TaSi<sub>3</sub>Ge<sub>4</sub> (Pm, #6) was studied in DFT-LDA, where its DOS within ~0.2 eV of E<sub>F</sub> equals 0.518 states/eV per atom. Within DFT (PBEsol), LaGeTaO<sub>6</sub> (P-31c, #163) (remark: doubtful) is found to have a m<sub>h</sub>* (harmonic average over directions) of 3.433 m_0. Within SG4, Zn<sub>2</sub>CdS<sub>2</sub>Se (Cmc2<sub>1</sub>, #36) (remark: doubtful: it includes the strain energy of another functional's geometry) is found to have a formation energy from the elements of -0.6 eV atom⁻¹. Within BEEF-vdW, PbSnSe<sub>2</sub> (P4/mmm, #123) ((001) biaxial strain, ε = +1.6%) (remark: without LO-TO splitting) is found to have an ω<sub>max</sub>(Γ) of 86 cm^-1. Pb<sub>6</sub>S<sub>5</sub> (C2/m, #12) was studied in DFT (PBEsol), where its formation energy from the elements equals -0.4 eV atom⁻¹. BaAu<sub>3</sub>Ga<sub>2</sub> (P6/mmm, #191) was studied in BEEF-vdW, where its volume per atom equals 23 Å³/atom. Within TASK, InPOS<sub>3</sub> (P1, #1) (remark: doubtful) is found to have an electron band mass of 1.45 m_0. Within r2SCAN meta-GGA, Rb<sub>2</sub>SrCd<sub>2</sub>S<sub>4</sub> (C2/m, #12) ((001) biaxial strain, ε = +2%) (remark: without LO-TO splitting) is found to have an ω<sub>max</sub>(Γ) of 289 cm^-1. Within DFT (PBEsol), RuPt2 (Cmcm) is found to have a DOS within ~0.4 eV of E<sub>F</sub> of 1.444 states/eV per atom, an intraband plasma frequency ω<sub>p</sub> (isotropic average) of 5.146 eV and an orientationally averaged ρλ figure of merit of 6.495 10⁻¹⁶ Ω m². Within DFT (PBEsol), BN (F-43m, #216) (+1.2% strain applied along the [001] axis) is found to have a strain energy E<sub>s</sub> of 1.698 meV atom⁻¹ and a uniaxial stress (tension positive) of 8.731 GPa. ScPtCu<sub>2</sub> (P4/mmm, #123) (external pressure of 10 GPa) was studied in mBEEF, where its DOS within ~0.2 eV of E<sub>F</sub> equals 0.557 states/eV per atom and its ⟨v<sub>F</sub>⟩ equals 4.588 10⁵ m/s. Within M05-2X, CuAgGa<sub>2</sub>Se<sub>4</sub> (I-4, #82) is found to have a computed electronic band gap of 4.1 eV. SrZn<sub>2</sub>GaGe (Fmm2, #42) was studied in PBEsol+D3(BJ), where its volume per atom equals 19 Å³/atom. Within rVV10, Bi4SeTe5 (R-3m) (+1.6% uniaxial strain along [1-100], other dimensions held) (remark: without LO-TO splitting) is found to have an ω<sub>max</sub>(Γ) of 137 cm^-1. Pd<sub>2</sub>PtSn (P4/mmm, #123) ((001) biaxial strain, ε = -1.5%) was studied in vdW-DF2 (remark: without LO-TO splitting), where its ω<sub>max</sub>(Γ) equals 159 cm^-1. Ni8AgAu (P2/m) was studied in EAM (force field), where its lowest optical phonon frequency at Γ (imaginary shown as negative) equals 47.61 cm^-1. LiTiPdGa (F-43m) was studied in SOGGA, where its lowest optical phonon frequency at Γ (imaginary shown as negative) equals 190.3 cm^-1, its mean electronic dielectric constant ε<sub>∞</sub> equals 22.71, its isotropically averaged refractive index n(λ → ∞) equals 4.765 and its n<sub>e</sub> − n<sub>o</sub> equals 0.000. Within HSE12s, Nb5W (C2/m) is found to have a DOS within ~0.4 eV of E<sub>F</sub> of 1.055 states/eV per atom. Within HSE06 hybrid DFT, Y<sub>2</sub>Si<sub>2</sub>O<sub>7</sub> (Fd-3m, #227) is found to have a computed electronic band gap of 6.7 eV. Hf<sub>3</sub>Ge (Pm-3m, #221) was studied in vdW-DF-C09, where its DOS within ~0.2 eV of E<sub>F</sub> equals 0.882 states/eV per atom and its ⟨v<sub>F</sub>⟩ equals 3.738 10⁵ m/s. WMoGe<sub>2</sub>Si<sub>2</sub> (Amm2, #38) was studied in r2SCAN meta-GGA, where its DOS within ~0.2 eV of E<sub>F</sub> equals 0.095 states/eV per atom, its intraband plasma frequency ω<sub>p</sub> (isotropic average) equals 2.344 eV and its orientationally averaged ρλ figure of merit equals 55.02 10⁻¹⁶ Ω m². Within PET-MAD-S 1.6 (machine-learned potential), Cs2Cu2Cl2IBr (Amm2) (+4.5% uniaxial strain along [001], other dimensions held) (remark: without LO-TO splitting) is found to have an ω<sub>max</sub>(Γ) of 236 cm^-1. MgCd<sub>3</sub>SeTe<sub>3</sub> (R3m, #160) (sheared by +2.4% between the [11-20] and [0001] axes) was studied in HSE06 hybrid DFT, where its average nearest-neighbour interatomic distance equals 2.758 Å, its shortest Cd nearest-neighbour distance equals 2.668 Å and its maximum distance from Cd to its first-shell neighbors equals 2.838 Å. MnRu<sub>2</sub>Bi (Fm-3m, #225) was studied in HSE06 hybrid DFT, where its DOS within ~0.2 eV of E<sub>F</sub> equals 0.311 states/eV per atom, its spin polarization near E<sub>F</sub> equals 50.07 %, its Voigt–Reuss–Hill shear modulus equals 97.63 GPa, its E<sub>VRH</sub> equals 249.2 GPa, its elastic stiffness coefficient c<sub>11</sub> equals 305.3 GPa and its elastic stiffness coefficient c<sub>12</sub> equals 126.1 GPa.